DFT results

Formula, Space group, Theory, Incompressibility [GPa]
GaPdZrLi, "F-43m, No. 216", DFT-PBEsol, 126